Computed values

crystal & case & method & remark & change in entropy from reactants to products at 298 K and 1 bar [J/(mol K)] & zero-point energy correction to the reaction enthalpy [kJ/mol] \\
\hline
gas-phase reaction CoCp2 + Si(OH)4 → Co(OSi(OH)3)Cp + CpH & second reactant: a molecular model of a silanol, in a model with no Si-H; surface modeled: silica & ωB97X-D3(BJ) & the new group bends back onto the metal, which a surface may not allow & 30.3 & 0.3 \\